First-principles data

Within r²SCAN, strontiofluorite (strontium fluoride) is found to have a density of 4.30 g/cm³, an energy above competing phases of -1489 meV/atom and a cohesive energy of 5.42 eV/atom. Experiment gives it a density of 4.24 g/cm³ (fluorite) and a cohesive energy of 5.28 eV per atom (heats of formation). Within PBEsol+DMFT at 600 K, Na2NiFe2O5 (P21/m) (double counting: following, kelvin: 600) is found to have a magnetic ions' share of the states at the poorer edge of the gap by DMFT, taken as 0 if there is no gap or a wide band sets it of 39 %.